Calculated properties

Sc2Te3 (C2/c) by r2SCAN => G_Hill 28.17 GPa, VRH Young's modulus 68.86 GPa, Poisson's ratio from the Hill-averaged bulk and shear moduli 0.222, longitudinal sound speed in the polycrystalline material 3.908 km s⁻¹, shear sound speed (polycrystalline) 2.335 km s⁻¹
hexagonal MoRu3Co2 (P-6m2, hexagonal) by r2SCAN => total magnetic moment per atom 0.6 Bohr magnetons per atom
hexagonal IrPdGe (P-62m, hexagonal) by PBEsol+DMFT => maximum PM-phase persistent d-shell moment 0.025 μB, largest instantaneous d-shell moment m_inst 0.753 μB, mass enhancement m*/m 1.019
Zn2SeTe (P3m1) by Stillinger-Weber (force field) => bulk modulus 72 GPa
wurtzite aluminum nitride by N12 => E_f -1.3 eV/atom [measured: formation enthalpy -318 kJ/mol (hexagonal, 298.15 K)]
BaCaPtGa (R3m) by r2SCAN => electron-phonon resistivity at 300 K 59 μΩ·cm
ZrTiZnGa (I-4m2) by rev-vdW-DF2 => electronic DOS in a window of about ±0.2 eV centered on the Fermi energy 0.808 states/eV per atom, Fermi velocity averaged over the Fermi surface 3.195 10⁵ m/s
AuGaTe2 (I-42d), +1.2% uniaxial strain along [110] by r2SCAN => V/N 30 Å³/atom